Calculated properties

PBE predicts that ScAlO₃ (R3, rhombohedral) (R3-type order, 62% pairs of dissimilar atoms) (remark: doubtful: it includes the strain energy of another functional's geometry) has a ΔE relative to the R32 ordered structure (75% unlike pairs) of -1.194 meV per atom. HSEsol predicts that InAlO₃ (R32, rhombohedral) (R32-type order, 88% pairs of dissimilar atoms) (remark: doubtful: it includes the strain energy of another functional's geometry) has a ΔE relative to the R32 ordered structure (75% unlike pairs) of 24.22 meV per atom.